Computed values

[PBEsol] tetragonal Fe2PtPdGaSi in P4mm: net spin moment = 0.73 μ_B/atom
[HSE06] monoclinic SbVO4(001) surface in P21/c, 7.7 Å thick film (remark: not the ground state): net spin moment = 0.11 μ_B/atom